{"compound": "C14 W2Co3Si", "method": "DFT-r2SCAN", "bulk modulus [GPa]": 315}
{"compound": "Ca8In2O11", "space_group": "Cmcm", "method": "DFT-r2SCAN", "formation energy [eV/atom]": -2.87}